Simulation summary

compound & case & method & remark & segregation energy from a substitutional site in bulk Cu (negative if bound) [eV] \\
\hline
Pt-doped Cu Σ5 (310)[001] symmetric tilt grain boundary (fcc) & Cu substitutional site, 1.6 Å off the boundary plane, 1 solute/0.81 nm² & r²SCAN & this method missed its lab check & -0.03 \\